the (0001) Ta₃SiC₂ surface [P6₃/mmc] (Ta-terminated, with C beneath) was studied in r²SCAN, where its WF equals 4.83 eV.
Within r²SCAN, the (103) RhZn₅ surface [Immm] (RhZn₅-terminated, with RhZn₅ beneath) is found to have a WF of 4.63 eV.
the (100) NbRhSi surface [Pnma] (terminated by half a layer of Nb, with Nb beneath) was studied in r²SCAN, where its WF equals 3.65 eV.
Within r²SCAN, the (101̄1) NaYbS₂ surface [R3̄m] (terminated by half a layer of S, with half a layer of Yb, half a layer of S and Na beneath) is found to have a WF of 5.88 eV.
Within r²SCAN, the (100) Au₃SnP₇ surface [P2₁/m] (Au₂Sn-terminated, with 2 P beneath) is found to have a WF of 5.09 eV.
Within r²SCAN, the (001) La₃CuN₃ surface [P4/mmm] (LaN-terminated, with Cu beneath) is found to have a WF of 3.04 eV.
Within r²SCAN, the (101) ScRh₄In₃ surface [I4/mmm] (In-terminated, with Rh and Sc beneath) is found to have a WF of 4.24 eV.
Within r²SCAN, the (11-20) surface of Co4ZnSi3 [R3] (ending in Si over CoZn) is found to have a WF of 4.91 eV.